Computed values

According to r2SCAN with HSE06 band edges, carbon on the phosphorus site (C_P) in zinc blende aluminium phosphide (remark: this method missed its lab check) has a max. stable charge state q of 0.00 e and a lower end of the stable charge-state range of -1 e.
According to HSE, a titanium interstitial (Ti_i) in ordered In0.75Al0.25As in P-43m (ordered alloy) (remark: a lower state may be missing; a further charge may be stable; this method missed its lab check) has a max. stable charge state q of 3 e and a lower end of the stable charge-state range of 0.00 e.
According to DD-RSH-CAM, chlorine on the oxygen site (Cl_O) in Y3Al5O12 garnet (remark: a lower state may be missing; a further charge may be stable; this method missed its lab check) has a max. stable charge state q of 1 e.
According to DD-RSH-CAM, a hydrogen interstitial (H_i) in ordered In0.125Al0.875N in Cm (ordered alloy) (remark: a lower state may be missing; this method missed its lab check) has a max. stable charge state q of 1 e and a lower end of the stable charge-state range of -1 e.